Simulation summary

[PBEsol] SrTiO3/BaTiO3 superlattice (perovskite structure, (110) orientation), 3 and 1 cation planes in turn, stress-free, space group Pm, pseudocubic axes a ≤ b, single domain at 0 K and fixed strain (remark: the same calculation in r2SCAN+rVV10 missed its lab check; functionals disagree on how polar it is; seems to include a switch that may be irreversible; the cell is polar, so this may be a frozen ferroelectric's response; its symmetry isn't settled; omits the quantum motion that keeps real SrTiO3 non-polar): permittivity between fields of ±1 MV/cm (normal to the layers) = 346, polarization induced by 1 MV/cm (normal to the layers) = 30.54 μC/cm², energy density stored at 1 MV/cm (normal to the layers) = 4.54 J/cm³
[RPBE//rev-vdW-DF2] reaction cyclo[C(CHC)CHCHCHCH]* → CHCHCHC(CH)CHC* on Ru(0001) precovered with 3.9 O per nm², slab area 1.02 × 10⁻¹⁴ cm² per cell: energy of the transition state less that on the clean surface, both relative to the gas = 0.96 eV
[HSE06] Pca2₁ ZrO2 with Sc on 3.12% and Ta on 3.12% of the cation sites, fully relaxed, single Zr30ScTaO64 SQS: mean static permittivity (at fixed strain) = 24.9, static permittivity along the long axis a (at fixed strain) = 21.1, static permittivity along b (at fixed strain) = 27.0, static permittivity along the polar axis c (at fixed strain) = 26.7
[r2SCAN+rVV10] a 3-atom Ag cluster on bare TiC(100), lowest form found, unreacted with the surface (remark: this method missed its lab check): binding energy per atom against isolated adatoms (positive if bound) = 0.49 eV, energy to detach one atom as an isolated adatom = 0.96 eV, energy per atom relative to the bulk metal = 0.86 eV, binding energy per atom against free atoms (positive if bound) = 2.31 eV
[r²SCAN] amorphous In-Ga-Zn oxide (In:Ga:Zn = 1:3:2), O atom (bonded to 2 In and 1 Ga at 1.82 to 2.10 Å), defect-free, quenched sample 1 (remark: such values missed their lab check; a learned potential made the glass): quadrupole coupling C_Q of ¹⁷O = 5.35 MHz, field-gradient asymmetry η = 0.17
[ωB97M-V/SMD//B3LYP-D4] hydrolysis of Si(OSiH3)2(NH2)-NHSiH3 (a SiON cluster model) at the Si-N bond by liquid water, microsolvated by 3 additional waters, in pure water, associative channel (remark: this method missed its lab check): Gibbs energy of the reactant complex relative to the separated reactants (25 °C) = 17.5 kJ/mol, Gibbs energy of the first transition state relative to the separated reactants (Si-O forms and 3 H transfers, 25 °C) = 86.8 kJ/mol, Gibbs energy of the first intermediate relative to the separated reactants (adduct, 25 °C) = -5.5 kJ/mol, Gibbs energy of the second transition state relative to the separated reactants (2 H transfers, 25 °C) = 49.9 kJ/mol, Gibbs energy of the second intermediate relative to the separated reactants (adduct, 25 °C) = 18.9 kJ/mol, Gibbs energy of the product complex relative to the separated reactants (25 °C) = -33.5 kJ/mol
[PBE0-D3(BJ)//ωB97X-D3(BJ)] gaseous ZnMe(NSi2H6), name: (disilylamido)(methyl)zinc (remark: not checked against measurements): vertical ionization energy = 9.02 eV, adiabatic ionization energy = 8.56 eV, adiabatic electron affinity = 0.20 eV, anion vertical detachment energy = 1.39 eV
[r2SCAN ΔSCF] a-In–Ga–Zn–O with cation ratio In:Ga:Zn = 1:1:2, Zn atom (neighbours O at 1.92, 2.12 and 2.13 Å; H at 1.72 Å; nearest metal Zn at 2.97 Å; 1.72 Å from the defect) at an O vacancy holding one H (charge -1; as H on metal; the missing O was bonded to 2 In and 2 Zn; nearest metals In at 1.7 Å, Zn at 1.9 Å, Zn at 2.0 Å, Zn at 2.6 Å and Zn at 3.3 Å) (remark: not checked against measurements; a learned potential made the glass; it may ionize in a larger cell; metals trap two of the electrons, and in HSE06 such forms are almost never as stable as charge +1; includes a lasting rearrangement of the glass; without the cell's charged background, about 0.2 eV higher per unit of positive charge): core-level Zn 2p binding-energy shift (relative to its element's mean in the defect-free film) = -0.14 eV
[r²SCAN] rutile SnO2, Sb–vacancy defect pair (Sb_Sn–v_O), net charge +1 e (remark: such values missed their lab check, which had only other elements): initial-state Sn 3d binding-energy shift from the perfect crystal (one atom 2.6 Å from the defect's centre) = 0.82 eV, initial-state Sn 3d binding-energy shift from the perfect crystal (one atom 2.9 Å from the defect's centre) = 0.82 eV, initial-state Sn 3d binding-energy shift from the perfect crystal (one atom 4.1 Å from the defect's centre) = 0.30 eV
[r²SCAN] hexagonal Zr (P6_3/mmc), silicon impurity atoms dissolved (remark: this method missed its lab check on differences between solutes): equilibrium activation energy of diffusion by vacancies, from its most stable site = 3.38 eV
[LDA] Te-doped polar orthorhombic Hf0.5Zr0.5O2 (Pca2₁) with Te on 12.5% of cation sites, fully relaxed, one Hf14Zr14Te4O64 special quasirandom structure (SQS), single-domain, x_1 along the long axis and x_3 along P, with P referenced to fluorite (remark: not checked against measurements): elastic constant C44 = 91 GPa, elastic constant C55 = 96 GPa, elastic constant C66 = 120 GPa
[RPBE on rescaled PBEsol geometries] Cu (Fm-3m), solute Ru on the (100) surface, unreconstructed, with the step along [011], on the vicinal (9 -1 1) surface with terraces 11.4 Å wide, one Ru per 7.6 Å of step, with Ru attached to the step as an adatom (remark: relaxed with another moment than this method's): magnetic moment of Ru = 1.8 μB
[r2SCAN with HSE06 band edges] α-Si3N4 (P31c), As at an interstitial site, dopant-favourable growth limit, μ_As − μ_As(elemental) = 0 eV (remark: a lower state may be missing; not checked against measurements): formation energy with Fermi level at valence band top (charge +2) = 0.83 eV, formation energy with Fermi level at valence band top (charge +1) = 2.98 eV, formation energy with Fermi level at valence band top (charge 0) = 5.73 eV, formation energy with Fermi level at valence band top (charge -1) = 9.27 eV, formation energy with Fermi level at valence band top (charge -2) = 14.23 eV, formation energy with Fermi level at valence band top (charge -3) = 19.47 eV
[r²SCAN] amorphous In-Ga oxide (In:Ga = 1:1), Ga atom (bonded to 5 O at 1.88 to 2.13 Å), defect-free, quenched sample 1 (remark: such values missed their lab check; a learned potential made the glass): quadrupole coupling C_Q of ⁷¹Ga = 12.6 MHz, field-gradient asymmetry η = 0.31
[transition-state theory on r2SCAN+rVV10] Si2N2O (amorphous), reaction Si-N + H2 → Si-H + H-N of one molecule with one Si-N bond, one bond selected for low ETS, r = 1.77 Å, CN(attacked Si) = 4 N, CN(leaving N) = 3 Si, θ(Si–N–Si) = 120° and 132° relative to the bond (remark: not checked against measurements; a learned potential made the glass; other bonds change too; the highest of 2 saddles; rough, as the saddle's unstable mode wasn't resolved; no tunnelling or back reaction): log10 of the prefactor in s⁻¹ (including the zero-point term, 25 °C) = 10.2, log10 of the rate constant in s⁻¹ (once the molecule is beside the bond, 400 °C) = 5.9, log10 of the rate per bond in s⁻¹ (in equilibrium with the gas at 1 bar, 400 °C) = -4.4, log10 of the prefactor in s⁻¹ (including the zero-point term, 400 °C) = 11.0, log10 of the rate constant in s⁻¹ (once the molecule is beside the bond, 900 °C) = 8.2, log10 of the rate per bond in s⁻¹ (in equilibrium with the gas at 1 bar, 900 °C) = 0.1
[HSE06 on r2SCAN geometries] amorphous In-Ga-Zn oxide (In:Ga:Zn = 1:2:1), Zn atom (bonded to 3 O and 1 H; to 4 O without the defect; 1.92 Å from the defect) at an O vacancy holding two H (charge 0; as two H on metals; the missing O was bonded to 1 In, 2 Ga and 1 Zn; nearest metals Zn at 1.9 Å, Ga at 2.0 Å, In at 2.2 Å, Ga at 3.0 Å and Ga at 3.2 Å) (remark: such values missed their lab check; a learned potential made the glass; includes a lasting rearrangement of the glass): quadrupole coupling C_Q of ⁶⁷Zn = 30.0 MHz
[a mean-field microkinetic model on rev-vdW-DF2 (worse than guessing on published processes)] thermal atomic layer deposition of iridium on the Ir(211) surface from IrCp(C2H4)2 followed by H2O, doses: 10 Pa for 2 s then 100 Pa for 10 s, with 5 s purges (remark: this model missed its lab check; every site acts as a step edge in the model; the precursor already loosens a ligand as it lands; the model has no sink for the precursor's carbon, so any that stays limits growth; no growth of Ir, with solid C favoured; that may be false, as this functional puts deposition too far uphill): net Ir growth per cycle (200 °C) = 0.00 atoms/nm²
[transition-state theory on HSE06-D3(BJ)//r2SCAN+rVV10] methyl-functionalized amorphous SiO2 (model of SiOCH) with 2.8 Si-CH3/nm² and 1.4 OH/nm², reaction PH3 → PH2* + H* (with the H going to the surface's O, opening one of the surface's Si-O bonds), in-plane cell area 1.45 nm², pressure of the gas 10 Pa (remark: r2SCAN+rVV10 missed its lab check on sticking probabilities; a lower path may exist; one patch of a glass that a learned potential made; the product can fall back, so it assumes a further step that takes 1 s; the slab may have a lower form; with estimated vibrations): log10 of the net rate per site in s⁻¹, ignoring competing reactions (150 °C) = -28.1, log10 of the net rate per site in s⁻¹, ignoring competing reactions (250 °C) = -25.2, log10 of the net rate per site in s⁻¹, ignoring competing reactions (350 °C) = -23.2, log10 of the net rate per site in s⁻¹, ignoring competing reactions (450 °C) = -21.8
[PBEsol on r2SCAN geometries] interstitial K atom in a-SiOₓ (x = 1.5), q = +1, cell-to-cell mean (remark: not checked against measurements; the glass is a bond-switching model): barrier to migrate 10 Å from its lowest site = 1.23 eV
[r2SCAN+rVV10] HfO2:La (Pca2₁, 6.25% cation-site substitution, 1.56% of O sites vacant for charge balance), (111) thin film under 0% biaxial strain, one quasirandom Hf30La2O63 supercell: mean Born effective charge of La = 4.29 e, mean Born effective charge of Hf = 5.18 e, mean Born effective charge of O = -2.60 e
[LDA] wurtzite AlN co-doped with Zn (8.33% of cation sites) and Zr (8.33% of cation sites), (0001) film, εxx = εyy = -3%, single SQS cell (Al40Zn4Zr4N48), single ferroelectric domain (remark: the same calculation in r2SCAN+rVV10 missed its lab check): piezoelectric constant d33,f of a clamped film (along its normal) = 3.54 pm/V
[HSE06] Si, Fe at a substitutional site, total spin moment of 3 μB in the +1 charge state and 4 μB in the 0 charge state (remark: the spin is unsure): mass-weighted displacement ΔQ between the charge states (+1/0) = 1.34 amu^½ Å, largest displacement of an atom between the charge states (+1/0) = 0.08 Å
[ωB97M-V//ωB97X-D3(BJ)] gas-phase dissociation Mo(Me-amd)2⁻ (rearranged) → Mo(Me-amd)⁻ + Me-amd, Me-amd: N,N'-dimethylacetamidinato (remark: not checked against measurements; a ground state's spin is unsure; the ion is at best metastable): dissociation energy at 0 K = 3.56 eV
[RPBE on rescaled r2SCAN geometries] cubic PtAl2 (Fm-3m), F at an interstitial site, lowest-energy site, F coordinated by 2 Al and 1 Pt, relative to gas-phase F2 (remark: not checked against measurements; a lower, broken-up form of the interstitial isn't counted): solution energy (without zero-point energy) = -1.33 eV, solution energy (with zero-point energy from r2SCAN) = -1.30 eV
[r2SCAN+rVV10] TiO2 in the rutile structure, (001) thin film, -1% in-plane biaxial strain, P42/mnm structure, parent rutile axes a ≤ b (remark: not checked against measurements): lattice constant a = 4.538 Å, lattice constant b = 4.538 Å, lattice constant c = 2.971 Å, volume per formula unit = 30.59 Å³
[ωB97M-V//ωB97X-D3(BJ)] gaseous Ir(N(CH3)2)F5 (remark: spin-contaminated; strong spin-orbit coupling is left out): energy of the quartet relative to the doublet = 25.1 kJ/mol
[PBE0-D3(BJ)/SMD//B3LYP-D4] F⁻-induced Al–O bond scission in the Al2O3 model cluster AlF2(H2O)-OAl(OH)2(H2O) in water, microsolvated by 3 extra waters, 1 mol/L etchant, metal binds the entering ligand first (remark: this method missed its lab check; the change with temperature is unreliable; the metal has fewer neighbors than in many solids, so may react far more easily than its film; the metal may hold too few waters; ωB97M-V's barriers on metals are below measured ones; forms with a further bridge, which can be much lower, were left out): log10 of the Eyring rate per bond in s⁻¹ (80 °C, 1 mol/L of etchant) = 7.7
[PW6B95-D3(BJ)//ωB97X-D3(BJ)] gas-phase oxidative addition Ru(cod)(CO)2 + H2 → RuH2(cod)(CO)2, cod: 1,5-cyclooctadiene (remark: the same calculation in ωB97M-V missed its lab check on activation energies): transition-state enthalpy at 298 K (relative to the separated reactants, singlet path, step 2 of 2) = -42.0 kJ/mol
[LAK + Boltzmann transport with a constant relaxation time] orthorhombic CaPtGa (Pnma), r2SCAN-relaxed structure, b < a < c (remark: the same calculation in r2SCAN missed its lab check on Hall coefficients for a constant mean free path; the mean Hall coefficient's sign depends on the scattering that is assumed; so anisotropic that a polycrystal's value can lie far from the mean): ordinary weak-field Hall coefficient at 295 K (negative if electron-like) (field along a) = 1.92 ×10⁻¹⁰ m³/C, ordinary weak-field Hall coefficient at 295 K (negative if electron-like) (field along b) = -0.352 ×10⁻¹⁰ m³/C, ordinary weak-field Hall coefficient at 295 K (negative if electron-like) (field along c) = 0.935 ×10⁻¹⁰ m³/C, ordinary weak-field Hall coefficient at 295 K (negative if electron-like) (averaged over directions) = 0.833 ×10⁻¹⁰ m³/C
[r²SCAN] added oxygen atom in amorphous Ru70Ta30, in one cell, at the most stable site, with nearby atoms Ta 2.10, Ta 2.16, Ta 2.16, Ta 2.18, Ru 2.28 Å away (remark: a most stable site has a host atom moved to another place, and a lower one may have been missed; a learned potential made the glass): Bader charge of O = -1.27 e, rough partial volume of O = 5.3 Å³, largest displacement of a host atom (one of Ru) = 1.70 Å
[a collision-limit estimate on ωB97M-V//PBE0-D3(BJ) with Lindemann falloff] gas-phase reaction Al(CH2CHCH2)I2 → AlI2 + CH2CHCH2 (remark: not checked against measurements): log10 of an upper bound on the rate constant in s⁻¹ (300 °C, in 100 Pa of N2) = -6.0
[scalar-relativistic Hartree-Fock] isolated neutral He–Al atom pair, state: lowest found, energy reference: free atoms (remark: not checked against measurements): interaction energy (0.6 Å apart) = 67.28 eV, interaction energy (0.7 Å apart) = 41.40 eV, interaction energy (0.8 Å apart) = 25.68 eV, interaction energy (0.9 Å apart) = 16.15 eV, interaction energy (1 Å apart) = 10.37 eV, interaction energy (1.1 Å apart) = 6.842 eV